* amorphous phase of In-Ga-Zn-O with 5:1:6 cation stoichiometry, O atom (bonded to 4 Zn; 3.14 Å from the defect) at interstitial H (charge +1; as a hydroxyl; nearest metals Zn at 2.4 Å, Zn at 2.4 Å, In at 2.5 Å, Zn at 2.8 Å and In at 2.9 Å): LAK on r2SCAN geometries (remark: such values missed their lab check; a learned potential made the glass; the sign means little, as η is near 1) quadrupole coupling C_Q of ¹⁷O 2.15 MHz